According to Boltzmann equation in PET-MAD, on a structure that the potential relaxed and DFT didn't, Al$_2$O$_3$ (Pna2$_1$, #33) (temperature: 300) has a ratio of coherences' conductivity κ$_C$ to total lattice thermal conductivity at 300 K (Boltzmann equation, machine-learned force field) of 10.52 %, a MLIP-BTE ratio of four-phonon to total scattering for heat-conducting modes at T = 300 K of 5.8 %, a MFP below which phonons contribute 50% of κ$_{lat}$ at 300 K (ML potential, BTE) of 33.3 nm, a κ$_{lat}$ (a axis, 300 K, MLIP-BTE) of 11.60 W m⁻¹ K⁻¹, a MLIP-BTE κ$_l$ ∥ b at 300 K of 8.44 W m⁻¹ K⁻¹ and a c-axis κ$_{lat}$ at 300 K from Boltzmann transport with a machine-learned force field of 8.69 W m⁻¹ K⁻¹. In experiments on Al2O3 (corundum, R-3c), the thermal conductivity is 0.3 W/(cm K) (in the basal plane, 298 K). In experiments on Al2O3 (sapphire, R-3c), the thermal conductivity is 0.42 W/(cm K), or 42 W/(m K) (single crystal, along c). According to Boltzmann equation in PET-MAD, on a structure that the potential relaxed and DFT didn't, MgSiN2 (Pna21) (temperature: 300) has a ratio of coherences' conductivity κ$_C$ to total lattice thermal conductivity at 300 K (Boltzmann equation, machine-learned force field) of 0.69 %, a MLIP-BTE ratio of four-phonon to total scattering for heat-conducting modes at T = 300 K of 2.0 %, a MFP below which phonons contribute 50% of κ$_{lat}$ at 300 K (ML potential, BTE) of 181.1 nm, a κ$_{lat}$ (a axis, 300 K, MLIP-BTE) of 46.24 W m⁻¹ K⁻¹, a MLIP-BTE κ$_l$ ∥ b at 300 K of 49.84 W m⁻¹ K⁻¹ and a c-axis κ$_{lat}$ at 300 K from Boltzmann transport with a machine-learned force field of 49.51 W m⁻¹ K⁻¹. At the Boltzmann equation in PET-MAD, on a structure that the potential relaxed and DFT didn't level, Sr$_3$Ba$_2$Ge$_2$N$_6$ (C2/c, #15) (temperature: 300) shows a ratio of coherences' conductivity κ$_C$ to total lattice thermal conductivity at 300 K (Boltzmann equation, machine-learned force field) of 22.00 %, a MLIP-BTE ratio of four-phonon to total scattering for heat-conducting modes at T = 300 K of 8.0 %, a MFP below which phonons contribute 50% of κ$_{lat}$ at 300 K (ML potential, BTE) of 6.9 nm, a κ$_{lat}$ (a axis, 300 K, MLIP-BTE) of 1.67 W m⁻¹ K⁻¹, a MLIP-BTE κ$_l$ ∥ b at 300 K of 1.43 W m⁻¹ K⁻¹ and a c-axis κ$_{lat}$ at 300 K from Boltzmann transport with a machine-learned force field of 1.51 W m⁻¹ K⁻¹. According to Boltzmann equation in PET-MAD, on a structure that the potential relaxed and DFT didn't, HgTe (F$\bar{4}$3m, #216) (temperature: 300) has a ratio of coherences' conductivity κ$_C$ to total lattice thermal conductivity at 300 K (Boltzmann equation, machine-learned force field) of 5.83 %, a MLIP-BTE ratio of four-phonon to total scattering for heat-conducting modes at T = 300 K of 67.2 %, a MFP below which phonons contribute 50% of κ$_{lat}$ at 300 K (ML potential, BTE) of 98.7 nm, a κ$_{lat}$ (a axis, 300 K, MLIP-BTE) of 1.40 W m⁻¹ K⁻¹, a MLIP-BTE κ$_l$ ∥ b at 300 K of 1.40 W m⁻¹ K⁻¹ and a c-axis κ$_{lat}$ at 300 K from Boltzmann transport with a machine-learned force field of 1.40 W m⁻¹ K⁻¹. Measurements on it find a thermal conductivity of 2.1 W/(m K) (zincblende, polycrystal, 293 K, lattice part) and a thermal conductivity of 2 W/(m K) (298 K, undoped).